DFT results

CCSD(T)//ωB97X-D3(BJ) predicts that the gas-phase dissociative electron attachment e⁻ + MeOH → CH2OH⁻ + H (parent molecule: methanol) (remark: not checked against measurements) has a 0 K thermochemical limit for the reaction of 4.27 eV.